Q: What does HSE06 at r²SCAN's lattice give for interstitial H paired with a Zn-site vacancy (H_i–V_Zn) in zinc-blende ZnS in #216 (trigonal C_3v center, charge q = -1)?
A: The bond length H-S (at the defect, 64-site cell, one k-point) is 1.357 Å.